Computed values

[derived from displacements and Berry phases for the dielectric response (r2SCAN+U)] Bi2CoMnO6 (space group C2/c): mean infrared-active phonon frequency = 97 1/cm
[DFT-r2SCAN] Ni2BiS (space group Pmma): heat of formation = -0.2 eV atom⁻¹
[a model fitted to full electron-phonon transport (PBEsol, on bands fitted to HSE06's, with spin-orbit coupling)] stannite-type CuZn2GaSe4: maximum p-type power factor (direction-averaged, from a model fitted to full matrix elements) = 12 μW/(cm K²)
[r2SCAN+U] Na2Ni3(PO4)2(OH)2 (space group C2/m): K_0 = 96 GPa
[r2SCAN+rVV10] In5SnSb3Te (space group P1): volume per atom = 35 Å^3/atom
[G0W0@r2SCAN] Sr4LaTi5O15 (space group C2/m): reduction in band dispersion at E_F by G₀W₀ corrections to r²SCAN = 3 %, occupied quasiparticle bandwidth from one-shot GW on r2SCAN = 0.29 eV, G0W0 quasiparticle weight at the Fermi level (r2SCAN starting point) = 0.555
[DFT-r2SCAN] Sr10MnRu4O20 (space group I4/mmm): mass per unit volume = 5.79 g/cm³, decomposition energy ΔE_d (compound minus competing phases) = 5 meV atom⁻¹, E_coh = 5.38 eV atom⁻¹, total DOS at the Fermi energy = 0.20 per eV per atom
[HSEsol] Ba3Al2Sb4 (space group Pnma): ε(0) = 18
[DFT-r2SCAN] Sr3MoN4 (001) (space group C2/c): surface energy σ = 0.8 J/m²
[DFT-r2SCAN] monoclinic Lu2O3 (space group C2/m): mass per unit volume = 10.28 g/cm³, decomposition energy ΔE_d (compound minus competing phases) = 43 meV atom⁻¹, E_coh = 7.25 eV atom⁻¹; vs experiment: Lu2O3 (bcc, Ia-3): density 9.42 g/cm³
[the Boltzmann equation for a metal (r2SCAN, scaled by Ziman's formula, with PBEsol's spin-orbit correction)] Ta5B6 (space group Cmmm): r2SCAN Ziman electron-phonon resistivity at 77 K, SOC-corrected where applicable = 1.42 μΩ·cm
[derived from AMSET without the carriers' screening of phonons (r2SCAN's bands fitted to HSE06's, with spin-orbit coupling), and from the phonons' Boltzmann equation (r2SCAN)] Cu2CdSiSe2S2 (space group C2): peak p-type ZT at 600 K with the lattice thermal conductivity scaled from 300 K = 0.512